DFT results

We ran DFT (PBEsol) on O6SnSr2Ti (P4/mmm, tetragonal) and found that its enthalpy of formation is -2.79 eV atom⁻¹. We ran DFT (PBE) on AlAs2Ga (F-43m, cubic) and found that its enthalpy of formation is -0.41 eV atom⁻¹. We ran DFT (PBEsol) on Ga3InN4 (P3m1) and found that its enthalpy of formation is -0.38 eV atom⁻¹. We ran PBEsol+D3(BJ) on Ga2InP3 (P3m1, trigonal) and found that its enthalpy of formation is -0.26 eV atom⁻¹. When HfSi2V (Cmmm, orthorhombic) is calculated with DFT (PBE), the enthalpy of formation is -0.31 eV atom⁻¹. When WMoCo5Ir (Amm2) is calculated with DFT (r2SCAN), the enthalpy of formation is 0.00 eV atom⁻¹. We ran PBE+D3(BJ) on HfPtTe4 (P2/m, monoclinic) and found that its enthalpy of formation is -0.47 eV atom⁻¹. When Al2As3B4N3 (P3m1, trigonal) is calculated with DFT (LDA) (remark: doubtful: it includes the strain energy of another functional's geometry), the enthalpy of formation is -0.06 eV atom⁻¹. We ran DFT (LDA) on CuHg3 (Fm-3m, cubic) and found that its enthalpy of formation is 0.21 eV atom⁻¹. We ran DFT (PBE) on LuCo2GeSi (I4mm) and found that its enthalpy of formation is -0.70 eV atom⁻¹. When Pb4Sn3Se7 (R-3m) is calculated with MACE-MPA-0 (machine-learned potential), the enthalpy of formation is -0.51 eV atom⁻¹. We ran DFT (PBE) on Co7Ge6Hf4 (Im-3m, cubic) (remark: doubtful: it includes the strain energy of another functional's geometry) and found that its enthalpy of formation is -0.55 eV atom⁻¹. When Al2HfO6Sr (R32, rhombohedral) is calculated with DFT (PBE), the enthalpy of formation is -3.14 eV atom⁻¹. We ran DFT (PBEsol) on Cr3NNa (P-4m2, tetragonal) and found that its enthalpy of formation is 0.34 eV atom⁻¹. When O6Sn2Sr2V (Cmce, orthorhombic) is calculated with PBE+U, the enthalpy of formation is -2.40 eV atom⁻¹. We ran PBE+D3(BJ) on Ga2STe2 (R3m, rhombohedral) and found that its enthalpy of formation is -0.31 eV atom⁻¹. When MgMnSn2H6 (Amm2) is calculated with DFT (PBEsol) (remark: doubtful: it includes the strain energy of another functional's geometry), the enthalpy of formation is 0.26 eV atom⁻¹. When SnSi2CGe2 (I-4m2) is calculated with PET-OMat-S (machine-learned potential), the enthalpy of formation is 0.39 eV atom⁻¹. When C2CdInLa6 (P4/mmm, tetragonal) is calculated with MACE-MPA-0 (machine-learned potential), the enthalpy of formation is -0.28 eV atom⁻¹. We ran r2SCAN+rVV10 on GeLi4SiTe6 (Cm, monoclinic) (remark: doubtful: it includes the strain energy of another functional's geometry) and found that its enthalpy of formation is -0.59 eV atom⁻¹. When VTaO4 (P-4m2) is calculated with rev-vdW-DF2, the enthalpy of formation is -2.66 eV atom⁻¹. When In2AlN3 (P-3m1) is calculated with DFT (r2SCAN) (remark: doubtful: it includes the strain energy of another functional's geometry), the enthalpy of formation is -0.28 eV atom⁻¹. When AlO4Ta (P2/c, monoclinic) is calculated with WC (remark: doubtful: it includes the strain energy of another functional's geometry), the enthalpy of formation is -3.05 eV atom⁻¹. When Lu3Si3V2 (Cmcm, orthorhombic) is calculated with DFT (PBE), the enthalpy of formation is -0.59 eV atom⁻¹. We ran SevenNet-0 (machine-learned potential) on Co3Ni5Ru2 (P-6m2, hexagonal) and found that its enthalpy of formation is 0.10 eV atom⁻¹. When Ta3Nb3CN2 (P3m1) is calculated with DFT (LDA) (remark: doubtful: it includes the strain energy of another functional's geometry), the enthalpy of formation is -1.04 eV atom⁻¹. We ran DFT (PBEsol) on CdCs2O6SSe (R-3m, rhombohedral) (R-3m configuration, 0% heteroatomic pairs) and found that its enthalpy of formation is -1.48 eV atom⁻¹. When As2SeTe2 (R-3m, rhombohedral) is calculated with PBE+D3(BJ), the enthalpy of formation is -0.07 eV atom⁻¹. When Cd2SeTe (P4/mmm, tetragonal) is calculated with DFT (PBEsol), the enthalpy of formation is -0.33 eV atom⁻¹. We ran AM05 on BN2Sc (P3m1, trigonal) and found that its enthalpy of formation is -0.97 eV atom⁻¹. When CN3Nb4 (Pmmm, orthorhombic) is calculated with DFT (PBEsol), the enthalpy of formation is -1.08 eV atom⁻¹. We ran RPBE+D3 on HgSeTeZn (Pmm2, orthorhombic) (remark: doubtful: it includes the strain energy of another functional's geometry) and found that its enthalpy of formation is -0.27 eV atom⁻¹.